| Formula | Space group | Theory | Wannier-Mott exciton binding energy [eV] | Exciton Bohr radius (Wannier-Mott model) [Å] |
|---|---|---|---|---|
| Si2BP | No. 122 | the Wannier-Mott model (on r2SCAN's masses and permittivity) | 0.019 | 37.3 |
| olivine-type Mg2SiS4 | No. 62 | the Wannier-Mott model (on r2SCAN's masses and permittivity) | 0.197 | 7.9 |
| ZnGaPS | No. 160 | the Wannier-Mott model (on r2SCAN's masses and permittivity) | 0.028 | 35.4 |